formula; space group; method; remark; ΔH_mix relative to In2GaPAs2 (I-4m2) and In2GaNAs2 (I-4m2) [meV per atom]
Ga2In4PNAs4; C222, #21; revPBE; doubtful: it includes the strain energy of another functional's geometry; -4.277